zinc-blende CuCl [F-43m], (110) surface, 7.5 Å film by GGA-PBEsol -> ionization potential (IP) 5.3 eV
LiGaSe2 [P-4m2] by GGA-PBEsol -> a-axis lattice constant 3.905 Å, c 6.046 Å
GaBP2 [P3m1], neutral B-on-Ga antisite, 36-atom cell, from the pure elements by GGA-PBEsol -> energy of formation -0.4 eV
AlBN₂ [Cm] by r2SCAN meta-GGA -> calculated bandgap energy 2.8 eV
MoNbS2Se2 [P-6m2], Bi substituting for Se, 1 in 8 by GGA-PBE (remark: doubtful: it includes the strain energy of another functional's geometry) -> ΔE_sub 1.4 eV
ZrSnS₂Se₂ [Pm], 2D slab, number of layers: 3 by PBE+D3(BJ) -> energy of cleavage 0.4 J m⁻²
NbCoPb [F-43m] by GGA-PBE -> effective mass of electrons 1.38 m_e
Cs₂TaCl₆ (111) [Fm-3m], d_slab = 12.3 Å by GGA-PBE -> average nearest-neighbour interatomic distance 2.706 Å, film thickness (nucleus to nucleus) 8.965 Å, shortest interatomic distance 2.416 Å